First-principles data

formula & symmetry & theory & result \\
\hline
CsSrPS$_{4}$ & P2$_{1}$/m, no. 11 & r2SCAN + spin-orbit coupling & SOC-induced valence-band spin splitting 0.00 meV; k-linear spin-splitting coefficient of the valence band 0.00 eV Å; conduction-electron spin splitting 0.00 meV; SOC-induced spin-splitting parameter α (conduction band) 0.00 eV Å \\
C$_{10}$H$_{14}$N$_{8}$O$_{4}$S$_{2}$ & P2$_{1}$/c, no. 14 & r2SCAN + spin-orbit coupling & SOC-induced valence-band spin splitting 0.00 meV; k-linear spin-splitting coefficient of the valence band 0.00 eV Å; conduction-electron spin splitting 0.00 meV; SOC-induced spin-splitting parameter α (conduction band) 0.00 eV Å \\
AgPt$_{2}$S$_{3}$ & P$\bar{3}$m1, no. 164 & r2SCAN + spin-orbit coupling & SOC-induced valence-band spin splitting 0.00 meV; k-linear spin-splitting coefficient of the valence band 0.00 eV Å; conduction-electron spin splitting 0.00 meV; SOC-induced spin-splitting parameter α (conduction band) 0.00 eV Å \\
KVO$_{2}$(SeO$_{4}$)·3H$_{2}$O & P2$_{1}$, no. 4 & r2SCAN + spin-orbit coupling & SOC-induced valence-band spin splitting 2 meV; conduction-electron spin splitting 0.00 meV \\
Cs$_{3}$Ca$_{2}$PaTe$_{6}$ & C2/m, no. 12 & r2SCAN + spin-orbit coupling & SOC-induced valence-band spin splitting 0.00 meV; k-linear spin-splitting coefficient of the valence band 0.00 eV Å; conduction-electron spin splitting 0.00 meV; SOC-induced spin-splitting parameter α (conduction band) 0.00 eV Å \\
C$_{4}$H$_{3}$N$_{3}$O & Pna2$_{1}$, no. 33 & r2SCAN + spin-orbit coupling & SOC-induced valence-band spin splitting 0.00 meV; conduction-electron spin splitting 0.00 meV \\
RbYMgBr$_{6}$ & P$\bar{3}$1c, no. 163 & r2SCAN + spin-orbit coupling & SOC-induced valence-band spin splitting 0.00 meV; k-linear spin-splitting coefficient of the valence band 0.00 eV Å; conduction-electron spin splitting 0.00 meV; SOC-induced spin-splitting parameter α (conduction band) 0.00 eV Å \\
Cd$_{2}$GaSbO$_{6}$ & R3, no. 146 & r2SCAN + spin-orbit coupling & SOC-induced valence-band spin splitting 0.00 meV; conduction-electron spin splitting 0.00 meV \\
MgTeO$_{3}$ & Pnma, no. 62 & r2SCAN + spin-orbit coupling & SOC-induced valence-band spin splitting 0.00 meV; k-linear spin-splitting coefficient of the valence band 0.00 eV Å; conduction-electron spin splitting 0.00 meV; SOC-induced spin-splitting parameter α (conduction band) 0.00 eV Å \\
Tl2CeCu2Se4 & C2/m, #12 & r2SCAN + spin-orbit coupling & SOC-induced valence-band spin splitting 0.00 meV; k-linear spin-splitting coefficient of the valence band 0.00 eV Å; conduction-electron spin splitting 0.00 meV; SOC-induced spin-splitting parameter α (conduction band) 0.00 eV Å \\
SrZnV$_{2}$O$_{7}$ & P2$_{1}$/c, no. 14 & r2SCAN + spin-orbit coupling & SOC-induced valence-band spin splitting 0.00 meV; k-linear spin-splitting coefficient of the valence band 0.00 eV Å; conduction-electron spin splitting 0.00 meV; SOC-induced spin-splitting parameter α (conduction band) 0.00 eV Å \\
Tl$_{2}$Cu$_{2}$SnBr$_{6}$ & C2/m, no. 12 & r2SCAN + spin-orbit coupling & SOC-induced valence-band spin splitting 0.00 meV; k-linear spin-splitting coefficient of the valence band 0.00 eV Å; conduction-electron spin splitting 0.00 meV; SOC-induced spin-splitting parameter α (conduction band) 0.00 eV Å \\
Nb$_{2}$P$_{4}$O$_{15}$ & P2$_{1}$, no. 4 & r2SCAN + spin-orbit coupling & SOC-induced valence-band spin splitting 0.00 meV; conduction-electron spin splitting 0.00 meV \\
CuNiSbS3 & P212121 & r2SCAN + spin-orbit coupling & SOC-induced valence-band spin splitting 23 meV; conduction-electron spin splitting 12 meV \\
HgCdSe2 & Pmn21 & r2SCAN + spin-orbit coupling & SOC-induced valence-band spin splitting 0.00 meV; k-linear spin-splitting coefficient of the valence band 0.22 eV Å; conduction-electron spin splitting 0.00 meV; SOC-induced spin-splitting parameter α (conduction band) 0.41 eV Å \\
Ba$_{2}$HgS$_{3}$ & Pnma, no. 62 & r2SCAN + spin-orbit coupling & SOC-induced valence-band spin splitting 0.00 meV; k-linear spin-splitting coefficient of the valence band 0.00 eV Å; conduction-electron spin splitting 0.00 meV; SOC-induced spin-splitting parameter α (conduction band) 0.00 eV Å \\
Na$_{4}$AlSbO$_{6}$ & C2, no. 5 & r2SCAN + spin-orbit coupling & SOC-induced valence-band spin splitting 1 meV; conduction-electron spin splitting 0.00 meV \\
Li$_{3}$LuBr$_{6}$ & C2, no. 5 & r2SCAN + spin-orbit coupling & SOC-induced valence-band spin splitting 0.00 meV; conduction-electron spin splitting 0.00 meV; SOC-induced spin-splitting parameter α (conduction band) 0.06 eV Å \\
Na2MgSi & P63/mmc & r2SCAN + spin-orbit coupling & SOC-induced valence-band spin splitting 0.00 meV; k-linear spin-splitting coefficient of the valence band 0.00 eV Å; conduction-electron spin splitting 0.00 meV; SOC-induced spin-splitting parameter α (conduction band) 0.00 eV Å \\
C$_{11}$H$_{16}$N$_{3}$O$_{8}$P & P$\bar{1}$, no. 2 & r2SCAN + spin-orbit coupling & SOC-induced valence-band spin splitting 0.00 meV; k-linear spin-splitting coefficient of the valence band 0.00 eV Å; conduction-electron spin splitting 0.00 meV; SOC-induced spin-splitting parameter α (conduction band) 0.00 eV Å \\
C$_{15}$H$_{14}$O$_{7}$ & P2$_{1}$, no. 4 & r2SCAN + spin-orbit coupling & SOC-induced valence-band spin splitting 0.00 meV; conduction-electron spin splitting 0.00 meV \\
LiAgPdF$_{6}$ & P$\bar{3}$1c, no. 163 & r2SCAN + spin-orbit coupling & SOC-induced valence-band spin splitting 0.00 meV; k-linear spin-splitting coefficient of the valence band 0.00 eV Å; conduction-electron spin splitting 0.00 meV; SOC-induced spin-splitting parameter α (conduction band) 0.00 eV Å \\
CsRb(BH4)2 & R-3m & r2SCAN + spin-orbit coupling & SOC-induced valence-band spin splitting 0.00 meV; k-linear spin-splitting coefficient of the valence band 0.00 eV Å; conduction-electron spin splitting 0.00 meV; SOC-induced spin-splitting parameter α (conduction band) 0.00 eV Å \\
KZnGaBr4 & P21/m & r2SCAN + spin-orbit coupling & SOC-induced valence-band spin splitting 0.00 meV; k-linear spin-splitting coefficient of the valence band 0.00 eV Å; conduction-electron spin splitting 0.00 meV; SOC-induced spin-splitting parameter α (conduction band) 0.00 eV Å \\
Na$_{2}$PtH$_{4}$ & I4/mmm, no. 139 & r2SCAN + spin-orbit coupling & SOC-induced valence-band spin splitting 0.00 meV; k-linear spin-splitting coefficient of the valence band 0.00 eV Å; conduction-electron spin splitting 0.00 meV; SOC-induced spin-splitting parameter α (conduction band) 0.00 eV Å \\
Cs$_{2}$TlZrOF$_{5}$ & I4mm, no. 107 & r2SCAN + spin-orbit coupling & SOC-induced valence-band spin splitting 0.00 meV; conduction-electron spin splitting 60 meV \\
ZnSeO$_{4}$ & Cmcm, no. 63 & r2SCAN + spin-orbit coupling & SOC-induced valence-band spin splitting 0.00 meV; k-linear spin-splitting coefficient of the valence band 0.00 eV Å; conduction-electron spin splitting 0.00 meV; SOC-induced spin-splitting parameter α (conduction band) 0.00 eV Å \\
γ-Hf(H$_{2}$PO$_{4}$)(PO$_{4}$)·2H$_{2}$O & - & r2SCAN + spin-orbit coupling & SOC-induced valence-band spin splitting 0.00 meV; conduction-electron spin splitting 3 meV \\
CsGa$_{2}$H$_{3}$P$_{2}$O$_{10}$ & P2$_{1}$/c, no. 14 & r2SCAN + spin-orbit coupling & SOC-induced valence-band spin splitting 0.00 meV; k-linear spin-splitting coefficient of the valence band 0.00 eV Å; conduction-electron spin splitting 0.00 meV; SOC-induced spin-splitting parameter α (conduction band) 0.00 eV Å \\
GeP2 & Pbam & r2SCAN + spin-orbit coupling & SOC-induced valence-band spin splitting 0.00 meV; k-linear spin-splitting coefficient of the valence band 0.00 eV Å; conduction-electron spin splitting 0.00 meV; SOC-induced spin-splitting parameter α (conduction band) 0.00 eV Å \\
C34H20N2O8 & P-1 & r2SCAN + spin-orbit coupling & SOC-induced valence-band spin splitting 0.00 meV; k-linear spin-splitting coefficient of the valence band 0.00 eV Å; conduction-electron spin splitting 0.00 meV; SOC-induced spin-splitting parameter α (conduction band) 0.00 eV Å \\
C$_{13}$H$_{11}$BrN$_{2}$O & P$\bar{1}$, no. 2 & r2SCAN + spin-orbit coupling & SOC-induced valence-band spin splitting 0.00 meV; k-linear spin-splitting coefficient of the valence band 0.00 eV Å; conduction-electron spin splitting 0.00 meV; SOC-induced spin-splitting parameter α (conduction band) 0.00 eV Å \\